DFT results

We ran rev-vdW-DF2 on the band of the Si-O stretch of O bonded to Hf and Si (one mode per cell) at the reacting site after the step O-H* + O-Hf(OMe)3* → (O)2Hf(OMe)2* + MeOH (earlier: Hf(OMe)4 monomer binds at O-H and loses OMe as MeOH) on amorphous SiO2 with 4.1 OH/nm² (1.5 nm² cell) (remark: not checked against measurements; one small patch, and a learned potential made the glass; the product may have lower forms) and found that its out-of-plane IR intensity per cell is 53 km/mol.